Simulation summary

Compound & Space group & Case & Functional & Remark & Specific surface energy [J m-2] \\
\hline
TiNbO4 & I-4m2 & (100) surface, 5.9 Å film & DFT-LDA & doubtful: it includes the strain energy of another functional's geometry & 1.02 \\